Simulation summary

We ran anisotropic Eliashberg theory in r2SCAN on Ru1 Sc2 Tc3 (P6_3/mmc, hexagonal) and found that its anisotropic Eliashberg Tc (r2SCAN) is 14.4 K. We ran anisotropic Eliashberg theory in r2SCAN on Pd5BH4 (C2/m) and found that its anisotropic Eliashberg Tc (r2SCAN) is 1.1 K. When C6 Hf5 Sc1 (P4/mmm, tetragonal) is calculated with anisotropic Eliashberg theory in r2SCAN, the anisotropic Eliashberg Tc (r2SCAN) is 0.0 K. When Al4 Be2 Ni1 (Cmcm, orthorhombic) is calculated with anisotropic Eliashberg theory in r2SCAN, the anisotropic Eliashberg Tc (r2SCAN) is 0.7 K. When H8 Li6 Rh1 (Fm-3m, cubic) is calculated with anisotropic Eliashberg theory in r2SCAN, the anisotropic Eliashberg Tc (r2SCAN) is 0.0 K. When B2 C1 Nb2 (R-3m, rhombohedral) is calculated with anisotropic Eliashberg theory in r2SCAN, the anisotropic Eliashberg Tc (r2SCAN) is 22.3 K. When ScW2C3 (P-6m2) is calculated with anisotropic Eliashberg theory in r2SCAN, the anisotropic Eliashberg Tc (r2SCAN) is 9.5 K. In experiments on PtGe (Pnma), the superconducting temperature is 0.4 K (B31). We ran anisotropic Eliashberg theory in r2SCAN on MnP-type platinum monogermanide and found that its anisotropic Eliashberg Tc (r2SCAN) is 0.1 K. When Cs1 S8 Ta6 (P-6, hexagonal) is calculated with anisotropic Eliashberg theory in r2SCAN, the anisotropic Eliashberg Tc (r2SCAN) is 1.1 K. When Sc2ZrTiN4 (R-3m) is calculated with anisotropic Eliashberg theory in r2SCAN, the anisotropic Eliashberg Tc (r2SCAN) is 3.4 K. When N5 Zr6 (P4/mmm, tetragonal) is calculated with anisotropic Eliashberg theory in r2SCAN, the anisotropic Eliashberg Tc (r2SCAN) is 22.0 K. As measured, LaSn3 (Pm-3m) has a superconducting temperature of 6.55 K (AuCu3 type). We ran anisotropic Eliashberg theory in r2SCAN on L12 LaSn3 (Pm-3m) and found that its anisotropic Eliashberg Tc (r2SCAN) is 6.5 K. When Al4 B12 Ti1 V1 (P6mm, hexagonal) is calculated with anisotropic Eliashberg theory in r2SCAN, the anisotropic Eliashberg Tc (r2SCAN) is 4.5 K. When H2 N6 Ti1 Zr6 (R3m, rhombohedral) is calculated with anisotropic Eliashberg theory in r2SCAN, the anisotropic Eliashberg Tc (r2SCAN) is 0.0 K. When Sc1 Tc2 (P6_3/mmc, hexagonal) is calculated with anisotropic Eliashberg theory in r2SCAN, the anisotropic Eliashberg Tc (r2SCAN) is 13.0 K. We ran anisotropic Eliashberg theory in r2SCAN on Zr2Nb2In (P4/nmm) and found that its anisotropic Eliashberg Tc (r2SCAN) is 10.7 K. When Bi1 In1 Sn1 (I4_1md, tetragonal) is calculated with anisotropic Eliashberg theory in r2SCAN, the anisotropic Eliashberg Tc (r2SCAN) is 4.6 K. When Be15 Li1 Pd2 (P-6m2, hexagonal) is calculated with anisotropic Eliashberg theory in r2SCAN, the anisotropic Eliashberg Tc (r2SCAN) is 0.1 K. We ran anisotropic Eliashberg theory in r2SCAN on In3 Ir1 Rh2 Zr3 (P-6, hexagonal) and found that its anisotropic Eliashberg Tc (r2SCAN) is 3.1 K. When C4 N1 Nb5 (P-6m2, hexagonal) is calculated with anisotropic Eliashberg theory in r2SCAN, the anisotropic Eliashberg Tc (r2SCAN) is 5.4 K. We ran anisotropic Eliashberg theory in r2SCAN on LiPd3H4 (Pbam) and found that its anisotropic Eliashberg Tc (r2SCAN) is 0.8 K. When Ge1 Pb3 Pr4 Tm1 (Cmc2_1, orthorhombic) is calculated with anisotropic Eliashberg theory in r2SCAN, the anisotropic Eliashberg Tc (r2SCAN) is 0.2 K. We ran anisotropic Eliashberg theory in r2SCAN on Ho4 Sb3 (I-43d, cubic) and found that its anisotropic Eliashberg Tc (r2SCAN) is 1.6 K. We ran anisotropic Eliashberg theory in r2SCAN on Hf5TaC6 (C2/m) and found that its anisotropic Eliashberg Tc (r2SCAN) is 0.0 K. We ran anisotropic Eliashberg theory in r2SCAN on Ga1 Ge1 Nb6 (Pm-3, cubic) and found that its anisotropic Eliashberg Tc (r2SCAN) is 29.6 K. When N6 Sc5 Ti1 (C2/m, monoclinic) is calculated with anisotropic Eliashberg theory in r2SCAN, the anisotropic Eliashberg Tc (r2SCAN) is 0.0 K. When Al2 Nd1 Zn2 (I4/mmm, tetragonal) is calculated with anisotropic Eliashberg theory in r2SCAN, the anisotropic Eliashberg Tc (r2SCAN) is 0.0 K. We ran anisotropic Eliashberg theory in r2SCAN on BeHfTe (Cmcm) and found that its anisotropic Eliashberg Tc (r2SCAN) is 0.0 K. When Ti3Mo4C7 (R-3m) is calculated with anisotropic Eliashberg theory in r2SCAN, the anisotropic Eliashberg Tc (r2SCAN) is 0.0 K. We ran anisotropic Eliashberg theory in r2SCAN on As1 Pd1 Sb1 (P2_13, cubic) and found that its anisotropic Eliashberg Tc (r2SCAN) is 0.0 K. In experiments on ZrNb6 (phase not stated), the superconducting temperature is 10.8 K. We ran anisotropic Eliashberg theory in r2SCAN on ZrNb6 (R-3) and found that its anisotropic Eliashberg Tc (r2SCAN) is 19.4 K. When CrB-type ScSi (Cmcm) is calculated with anisotropic Eliashberg theory in r2SCAN, the anisotropic Eliashberg Tc (r2SCAN) is 0.0 K.